With r2SCAN, we obtain for Sr5Sn2Sb (space group I4/mcm) an electrons per atom (filled shells, Sb 5p) of 4.9 and a band centre from the valence band top (filled shells, Sb 5p) of -2.05 eV.

With r2SCAN, we obtain for Sr5Sn2As (space group #140) an electrons per atom (filled shells, Sn 5s) of 1.6, a band centre from the valence band top (filled shells, Sn 5s) of -6.80 eV, an electrons per atom (filled shells, Sn 5p) of 4.1, a band centre from the valence band top (filled shells, Sn 5p) of -1.33 eV, an electrons per atom (filled shells, As 4s) of 1.9 and a band centre from the valence band top (filled shells, As 4s) of -9.87 eV.

With r2SCAN+rVV10, we obtain for Li2UBr6 (space group #163) an electrons per atom (filled shells, U 6d) of 2.2, an electrons per atom (filled shells, U 5f) of 2.9, a band centre from the valence band top (filled shells, U 5f) of -0.75 eV, an electrons per atom (filled shells, Br 4p) of 5.4 and a band centre from the valence band top (filled shells, Br 4p) of -2.62 eV.

With r2SCAN, we obtain for NiPd2 (space group Pnma) an electrons per atom (filled shells, Ni 3d) of 8.6, a band centre from the Fermi level (filled shells, Ni 3d) of -2.25 eV, an electrons per atom (filled shells, Pd 4d) of 9.3 and a band centre from the Fermi level (filled shells, Pd 4d) of -2.88 eV.

With r2SCAN, we obtain for Na3Ce3TiS8 (space group #166) an electrons per atom (filled shells, Ce 4f) of 1.2 and a band centre from the Fermi level (filled shells, Ce 4f) of -0.38 eV.

Calculations on K2Hg2NiBr8 (space group C2/m) with r2SCAN+U+rVV10 yield an electrons per atom (filled shells, Br 4p) of 5.6 and a band centre from the valence band top (filled shells, Br 4p) of -1.96 eV.

With r2SCAN, we obtain for Cr2FeNi (space group #35) an electrons per atom (filled shells, Cr 3d) of 5.1, a band centre from the Fermi level (filled shells, Cr 3d) of -2.42 eV, an electrons per atom (filled shells, Fe 3d) of 6.7, a band centre from the Fermi level (filled shells, Fe 3d) of -2.89 eV, an electrons per atom (filled shells, Ni 3d) of 8.8 and a band centre from the Fermi level (filled shells, Ni 3d) of -2.17 eV.

With r2SCAN, we obtain for SrZnPu2N4 (space group #63) an electrons per atom (filled shells, Zn 3d) of 9.9, a band centre from the valence band top (filled shells, Zn 3d) of -7.29 eV, an electrons per atom (filled shells, Pu 6d) of 1.7, a band centre from the valence band top (filled shells, Pu 6d) of -3.30 eV, an electrons per atom (filled shells, Pu 5f) of 5.0 and a band centre from the valence band top (filled shells, Pu 5f) of -1.36 eV.